DFT results

Compound	Space group	System	Functional	Free-carrier plasma energy [eV]
TiTa$_3$B$_4$	Pmm2	-	r2SCAN+rVV10, from the optical spectrum	4.12
IrGaSi	F$\bar{4}$3m	wavelength: 532, thickness: 10	PBEsol, from the optical spectrum	7.54